First-principles data

Task: estimate the r2SCAN+rVV10//rev-vdW-DF2 result for C2H4/CoAl(110) with mixed Al/Co termination (remark: the same calculation in rev-vdW-DF2 missed its lab check on binding energies; the slab's lower magnetic state isn't used).
Answer: harmonic Gibbs free energy of adsorption at 10 Pa and 200 °C -0.46 eV, harmonic Gibbs free energy of adsorption at 10 Pa and 300 °C -0.20 eV and harmonic Gibbs free energy of adsorption at 10 Pa and 400 °C 0.06 eV

Q: What does optB88-vdW//rev-vdW-DF2 give for adsorbed AlH2F on Rh(111) (remark: the same calculation in rev-vdW-DF2 missed its lab check on binding energies; a bond is so stretched that an adsorbate may be little more than its pieces)?
A: The harmonic Gibbs free energy of adsorption at 10 Pa and 200 °C is -2.21 eV, the harmonic Gibbs free energy of adsorption at 10 Pa and 300 °C is -1.97 eV and the harmonic Gibbs free energy of adsorption at 10 Pa and 400 °C is -1.73 eV.

Q: What does r2SCAN+rVV10//rev-vdW-DF2 give for SiH3F adspecies on the Si termination of tetragonal MoSi2(112) (remark: the same calculation in rev-vdW-DF2 missed its lab check on binding energies)?
A: The harmonic Gibbs free energy of adsorption at 10 Pa and 200 °C is 0.75 eV, the harmonic Gibbs free energy of adsorption at 10 Pa and 300 °C is 0.96 eV and the harmonic Gibbs free energy of adsorption at 10 Pa and 400 °C is 1.16 eV.

Q: What does r2SCAN+rVV10//rev-vdW-DF2 give for SiBr3CH3* on Si-terminated Mo3Si(110) (remark: the same calculation in rev-vdW-DF2 missed its lab check on binding energies; an adsorbed state has a lower form, perhaps behind a barrier)?
A: The harmonic Gibbs free energy of adsorption at 10 Pa and 200 °C is 0.60 eV, the harmonic Gibbs free energy of adsorption at 10 Pa and 300 °C is 0.86 eV and the harmonic Gibbs free energy of adsorption at 10 Pa and 400 °C is 1.11 eV.

Task: estimate the rev-vdW-DF2 result for Ni(EtCp)2 adsorbed on Al/Ni-terminated NiAl(110) (remark: this method missed its lab check on binding energies).
Answer: harmonic Gibbs free energy of adsorption at 10 Pa and 200 °C 0.45 eV, harmonic Gibbs free energy of adsorption at 10 Pa and 300 °C 0.75 eV and harmonic Gibbs free energy of adsorption at 10 Pa and 400 °C 1.05 eV

Task: estimate the optB88-vdW//rev-vdW-DF2 result for Al(Me-amd)(CH3)2 adsorbed on Ru(0001) (Me-amd: N,N'-dimethylacetamidinate) (remark: the same calculation in rev-vdW-DF2 missed its lab check on binding energies; a bond is so stretched that an adsorbate may be little more than its pieces; some starts fell apart, so it may be short-lived).
Answer: harmonic Gibbs free energy of adsorption at 10 Pa and 200 °C -0.77 eV, harmonic Gibbs free energy of adsorption at 10 Pa and 300 °C -0.41 eV and harmonic Gibbs free energy of adsorption at 10 Pa and 400 °C -0.04 eV

Q: What does optB88-vdW//rev-vdW-DF2 give for CH3CH2CH3 adsorbed on Co/Si-terminated CoSi(100) (remark: the same calculation in rev-vdW-DF2 missed its lab check on binding energies)?
A: The harmonic Gibbs free energy of adsorption at 10 Pa and 200 °C is 0.53 eV, the harmonic Gibbs free energy of adsorption at 10 Pa and 300 °C is 0.75 eV and the harmonic Gibbs free energy of adsorption at 10 Pa and 400 °C is 0.96 eV.

Q: What does rev-vdW-DF2 give for adsorbed Co(CH2CHCH2)(CO)3 on Co(0001) (remark: this method missed its lab check on binding energies)?
A: The harmonic Gibbs free energy of adsorption at 10 Pa and 200 °C is -1.13 eV, the harmonic Gibbs free energy of adsorption at 10 Pa and 300 °C is -0.83 eV and the harmonic Gibbs free energy of adsorption at 10 Pa and 400 °C is -0.53 eV.

Q: What does optB88-vdW//rev-vdW-DF2 give for PtF6 adsorbate on PtSi(011) with Si termination, indexed with axes b < a < c (remark: the same calculation in rev-vdW-DF2 missed its lab check on binding energies; some starts fell apart, so it may be short-lived)?
A: The harmonic Gibbs free energy of adsorption at 10 Pa and 200 °C is -5.34 eV, the harmonic Gibbs free energy of adsorption at 10 Pa and 300 °C is -5.09 eV and the harmonic Gibbs free energy of adsorption at 10 Pa and 400 °C is -4.84 eV.

Q: What does r2SCAN+rVV10//rev-vdW-DF2 give for WBr5 adspecies on the Si termination of tetragonal WSi2(112) (remark: the same calculation in rev-vdW-DF2 missed its lab check on binding energies)?
A: The harmonic Gibbs free energy of adsorption at 10 Pa and 200 °C is -2.29 eV, the harmonic Gibbs free energy of adsorption at 10 Pa and 300 °C is -2.00 eV and the harmonic Gibbs free energy of adsorption at 10 Pa and 400 °C is -1.71 eV.

Task: estimate the optB88-vdW//rev-vdW-DF2 result for adsorbed IrF3 on Ir(211) (remark: the same calculation in rev-vdW-DF2 missed its lab check on binding energies; some starts fell apart, so it may be short-lived).
Answer: harmonic Gibbs free energy of adsorption at 10 Pa and 200 °C -3.07 eV, harmonic Gibbs free energy of adsorption at 10 Pa and 300 °C -2.78 eV and harmonic Gibbs free energy of adsorption at 10 Pa and 400 °C -2.50 eV

Q: What does r2SCAN+rVV10//rev-vdW-DF2 give for AlClF2/IrAl(110) with mixed Al/Ir termination (remark: the same calculation in rev-vdW-DF2 missed its lab check on binding energies)?
A: The harmonic Gibbs free energy of adsorption at 10 Pa and 200 °C is -1.12 eV, the harmonic Gibbs free energy of adsorption at 10 Pa and 300 °C is -0.85 eV and the harmonic Gibbs free energy of adsorption at 10 Pa and 400 °C is -0.59 eV.

Q: What does optB88-vdW//rev-vdW-DF2 give for SiH3F adsorbed on the (131) surface of C54-phase TiSi2 with mixed Si/Ti termination (lattice parameters a < b < c) (remark: the same calculation in rev-vdW-DF2 missed its lab check on binding energies)?
A: The harmonic Gibbs free energy of adsorption at 10 Pa and 200 °C is 0.00 eV, the harmonic Gibbs free energy of adsorption at 10 Pa and 300 °C is 0.25 eV and the harmonic Gibbs free energy of adsorption at 10 Pa and 400 °C is 0.50 eV.

Q: What does optB88-vdW//rev-vdW-DF2 give for adsorbed AlI on Mo(111) (remark: the same calculation in rev-vdW-DF2 missed its lab check on binding energies)?
A: The harmonic Gibbs free energy of adsorption at 10 Pa and 200 °C is -2.47 eV, the harmonic Gibbs free energy of adsorption at 10 Pa and 300 °C is -2.22 eV and the harmonic Gibbs free energy of adsorption at 10 Pa and 400 °C is -1.98 eV.

Task: estimate the optB88-vdW//rev-vdW-DF2 result for atomic F adsorbed on N-terminated ε-TaN(10-11) (remark: the same calculation in rev-vdW-DF2 missed its lab check on binding energies).
Answer: harmonic Gibbs free energy of adsorption at 10 Pa and 200 °C -5.27 eV, harmonic Gibbs free energy of adsorption at 10 Pa and 300 °C -5.06 eV and harmonic Gibbs free energy of adsorption at 10 Pa and 400 °C -4.86 eV

Q: What does rev-vdW-DF2 give for cyclic CH2CH2CH2CH2CH2 adsorbed on Si-terminated TaSi2(10-12) (remark: this method missed its lab check on binding energies)?
A: The harmonic Gibbs free energy of adsorption at 10 Pa and 200 °C is 0.70 eV, the harmonic Gibbs free energy of adsorption at 10 Pa and 300 °C is 0.92 eV and the harmonic Gibbs free energy of adsorption at 10 Pa and 400 °C is 1.14 eV.